[r²SCAN on HSE06 geometries] HfZrO4 (space group Pc), Pt on Hf's site, polar orthorhombic phase, Hf and Zr in alternate (001) planes, charge -3, spin 1/2, about C1 symmetry (remark: this charge is never the stable one): combined contribution of all hafnium atoms to the net spin magnetisation = 0.01 electrons, combined contribution of all oxygen atoms to the net spin magnetisation = 0.32 electrons, combined contribution of all platinum atoms to the net spin magnetisation = 0.64 electrons, combined contribution of all zirconium atoms to the net spin magnetisation = 0.03 electrons